Task: estimate the r2SCAN meta-GGA result for Ta3Ti in Fm-3m, cubic.
Answer: nearest neighbours (Ta–Ta) 2.85 Å and nearest neighbours (Ti–Ta) 2.85 Å

Task: estimate the r2SCAN meta-GGA result for YAu3 in Fm-3m.
Answer: states at Fermi level with spin-orbit coupling 0.43 per eV per atom